Calculated properties

Ba2UNpS6 (No. 14)
functional: HSE06
calculated band gap: 1.12 eV

TlAuSe (Imma)
functional: r2SCAN+rVV10
calculated band gap: 0.00 eV

Cs3AgMg2Br9 (P-3m1)
functional: r2SCAN+rVV10
calculated band gap: 0.00 eV

BaPd2Si2 (No. 15)
functional: r²SCAN
calculated band gap: 0.00 eV

C4H8Cl3MnN (No. 36)
functional: HSE06
calculated band gap: 5.36 eV

Tl3CdNi2F9 (No. 164)
functional: r2SCAN+U
calculated band gap: 3.86 eV

RhGeTe (No. 14)
functional: r²SCAN
calculated band gap: 0.39 eV

La5Ir2Ge (No. 140)
functional: r²SCAN
calculated band gap: 0.00 eV

NaGd2TaO6 (No. 14)
functional: r²SCAN
calculated band gap: 4.64 eV

Mg2AgZn2 (No. 15)
functional: r²SCAN
calculated band gap: 0.00 eV

YbY2Te3 (P-3m1)
functional: HSE06
calculated band gap: 0.00 eV

Ni2GaAs (No. 14)
functional: HSE06
calculated band gap: 0.00 eV

Co2ZnAl (P4/mmm)
functional: r²SCAN
calculated band gap: 0.00 eV

Rh7Sn3 (No. 12)
functional: r²SCAN
calculated band gap: 0.00 eV

PbNi2F9 (No. 5)
functional: r2SCAN+U
calculated band gap: 0.30 eV

La2Pd3AgGe4 (No. 115)
functional: r²SCAN
calculated band gap: 0.00 eV